Calculated properties

Task: estimate the r2SCAN with HSE06 band edges result for a Sb dopant on a Zr site in HfZrO$_{4}$ [P$\bar{1}$] (ordered alloy) (remark: such peaks were too low in GaN; this method missed its lab check on levels).
Answer: luminescence peak if a centre of charge -1 captures a hole radiatively 1.95 eV

Q: What does r2SCAN with HSE06 band edges give for Mo in an interstitial position in sapphire (Al$_{2}$O$_{3}$) (remark: a lower state may be missing; an unsure finite-size correction; the guest may have taken a host atom's site; such peaks were too low in GaN)?
A: The luminescence peak if a centre of charge +2 captures a hole radiatively is 1.60 eV.

Task: estimate the r2SCAN+rVV10 with HSE06 band edges result for Hf on Mo's site in 2H-MoSe2 [P63/mmc] (remark: such peaks were too low in GaN).
Answer: luminescence peak if a centre of charge -2 captures a hole radiatively 0.71 eV

Q: What does r2SCAN with HSE06 band edges give for Ru in an interstitial position in ZrO$_{2}$ [Pca2$_{1}$] (remark: a lower state may be missing; such peaks were too low in GaN)?
A: The luminescence peak if a centre of charge 0 captures a hole radiatively is 2.42 eV.

Task: estimate the r2SCAN+rVV10 with HSE06 band edges result for Pt on Cd's site in zinc-blende CdTe [F-43m] (remark: such peaks were too low in GaN).
Answer: luminescence peak if a centre of charge -1 captures a hole radiatively 0.86 eV

Task: estimate the r2SCAN with HSE06 band edges result for P in an interstitial position in cubic Dy$_{2}$O$_{3}$ (remark: a lower state may be missing; such peaks were too low in GaN).
Answer: luminescence peak if a centre of charge -1 captures a hole radiatively 2.36 eV

Q: What does r2SCAN with HSE06 band edges + a polaron self-interaction correction give for a Sc dopant on a Si site in beta-Si$_{3}$N$_{4}$ (remark: such peaks were too low in GaN; this method missed its lab check on levels)?
A: The PL peak position for radiative electron capture by the 0 charge state is 4.07 eV.

Q: What does r2SCAN+rVV10 with HSE06 band edges give for K on Mo's site in 2H-MoS2 [P63/mmc] (remark: not converged with the cell's size; a lower state may be missing; such peaks were too low in GaN)?
A: The PL peak position for radiative electron capture by the -1 charge state is 0.61 eV.

Task: estimate the r2SCAN with HSE06 band edges result for a Ti dopant on a Si site in HfSiO$_{4}$ [I4$_{1}$/amd] (remark: such peaks were too low in GaN; this method missed its lab check on levels).
Answer: luminescence peak if a centre of charge -1 captures a hole radiatively 4.77 eV

Task: estimate the r2SCAN with HSE06 band edges + a polaron self-interaction correction result for Na on Mg's site in MgO [Fm-3m] (remark: such peaks were too low in GaN; this method missed its lab check on levels).
Answer: PL peak position for radiative electron capture by the 0 charge state 4.26 eV

Q: What does r2SCAN with HSE06 band edges give for a S dopant on a N site in Si$_{2}$CN$_{4}$ [Aea2] (at the 8b Wyckoff position with 1 C nearest neighbours, average distance 1.21 Å) (remark: such peaks were too low in GaN; this method missed its lab check on levels)?
A: The PL peak position for radiative electron capture by the +1 charge state is 1.73 eV.

Task: estimate the r2SCAN with HSE06 band edges result for Cl on C's site in B4C [Cm] (on the 2a site with 4 B neighbours at a mean 1.56 Å) (remark: such peaks were too low in GaN).
Answer: luminescence peak if a centre of charge 0 captures a hole radiatively 1.94 eV

Task: estimate the r2SCAN+rVV10 with HSE06 band edges result for a Ti dopant on a Zn site in ZnTe [F$\bar{4}$3m] (remark: such peaks were too low in GaN; this method missed its lab check on levels).
Answer: PL peak position for radiative electron capture by the +1 charge state 1.38 eV

Q: What does r2SCAN with HSE06 band edges give for Zn on Ca's site in CaF2 [Fm-3m] (remark: such peaks were too low in GaN)?
A: The luminescence peak if a centre of charge -2 captures a hole radiatively is 5.73 eV.

Q: What does r2SCAN with HSE06 band edges give for Si in an interstitial position in rhombohedral YOF (remark: a lower state may be missing; such peaks were too low in GaN)?
A: The luminescence peak if a centre of charge -2 captures a hole radiatively is 3.77 eV.

Q: What does r2SCAN with HSE06 band edges give for an Ag dopant on a Hf site in monoclinic HfO$_{2}$ (remark: such peaks were too low in GaN)?
A: The luminescence peak if a centre of charge -3 captures a hole radiatively is 2.11 eV.

Q: What does r2SCAN with HSE06 band edges give for Zn in an interstitial position in LiNbO3-type LiTaO$_{3}$ (remark: a lower state may be missing; the guest may have taken a host atom's site; such peaks were too low in GaN)?
A: The luminescence peak if a centre of charge +1 captures a hole radiatively is 4.30 eV.

Task: estimate the r2SCAN+rVV10 with HSE06 band edges result for a Ti dopant on an In site in In$_{3}$AlAs$_{4}$ [P$\bar{4}$3m] (ordered alloy) (remark: such peaks were too low in GaN; this method missed its lab check on levels).
Answer: luminescence peak if a centre of charge 0 captures a hole radiatively 0.57 eV

Task: estimate the r2SCAN with HSE06 band edges result for Si on O's site in bixbyite In2O3 [Ia-3] (remark: an unsure finite-size correction; such peaks were too low in GaN).
Answer: luminescence peak if a centre of charge +4 captures a hole radiatively 0.64 eV

Q: What does r2SCAN with HSE06 band edges give for an Au dopant on a Zn site in ZnInGaO$_{4}$ [R3m] (remark: such peaks were too low in GaN; this method missed its lab check on levels)?
A: The luminescence peak if a centre of charge 0 captures a hole radiatively is 1.07 eV.

Q: What does r2SCAN with HSE06 band edges give for Rh on Ti's site in tetragonal BaTiO3 [P4mm] (remark: the perfect host is probably unstable at 0 K; a charge may not be stable; such peaks were too low in GaN)?
A: The PL peak position for radiative electron capture by the 0 charge state is 1.24 eV.

Task: estimate the r2SCAN with HSE06 band edges result for a Fe dopant on a Si site in quartz (SiO$_{2}$) [P3$_{2}$21] (remark: such peaks were too low in GaN; this method missed its lab check on levels).
Answer: PL peak position for radiative electron capture by the 0 charge state 3.66 eV

Task: estimate the r2SCAN with HSE06 band edges + a polaron self-interaction correction result for Y on Ga's site in α-Ga2O3 [R-3c] (remark: such peaks were too low in GaN).
Answer: PL peak position for radiative electron capture by the +1 charge state 2.47 eV

Q: What does r2SCAN with HSE06 band edges give for P in an interstitial position in B-Nb$_{2}$O$_{5}$ [C2/c] (remark: a lower state may be missing; an unsure finite-size correction; such peaks were too low in GaN)?
A: The luminescence peak if a centre of charge +4 captures a hole radiatively is 2.16 eV.

Task: estimate the r2SCAN+rVV10 with HSE06 band edges result for P on Mo's site in 2H-MoTe2 [P63/mmc] (remark: such peaks were too low in GaN; this method missed its lab check on levels).
Answer: luminescence peak if a centre of charge -1 captures a hole radiatively 0.62 eV

Task: estimate the r2SCAN with HSE06 band edges result for a Zn dopant on a Ce site in ceria (CeO$_{2}$) [Fm$\bar{3}$m] (remark: such peaks were too low in GaN).
Answer: PL peak position for radiative electron capture by the +1 charge state 1.58 eV

Q: What does r2SCAN with HSE06 band edges give for a Sr dopant on a Ge site in GeSi$_{3}$ [P$\bar{4}$m2] (ordered alloy) (remark: such peaks were too low in GaN; this method missed its lab check on levels)?
A: The luminescence peak if a centre of charge -1 captures a hole radiatively is 0.48 eV.

Q: What does r2SCAN with HSE06 band edges give for a Bi dopant on a C site in 3C-SiC [F$\bar{4}$3m] (remark: such peaks were too low in GaN; this method missed its lab check on levels)?
A: The PL peak position for radiative electron capture by the +2 charge state is 1.59 eV.

Task: estimate the r2SCAN with HSE06 band edges result for W on Ga's site in wurtzite GaN [P63mc] (remark: an unsure finite-size correction; such peaks were too low in GaN).
Answer: PL peak position for radiative electron capture by the +3 charge state 1.20 eV

Q: What does r2SCAN with HSE06 band edges give for Ca on Ge's site in diamond-cubic Ge [Fd-3m] (remark: an unsure finite-size correction; not converged with the cell's size; such peaks were too low in GaN; this method missed its lab check on levels)?
A: The PL peak position for radiative electron capture by the 0 charge state is 0.27 eV.

Task: estimate the r2SCAN+rVV10 with HSE06 band edges result for Co on Ge's site in α-GeTe [R3m] (remark: such peaks were too low in GaN; this method missed its lab check on levels).
Answer: luminescence peak if a centre of charge -3 captures a hole radiatively 0.32 eV

Task: estimate the r2SCAN with HSE06 band edges result for a Sb dopant on a Li site in trigonal LiNbO$_{3}$ (remark: such peaks were too low in GaN).
Answer: luminescence peak if a centre of charge +2 captures a hole radiatively 1.85 eV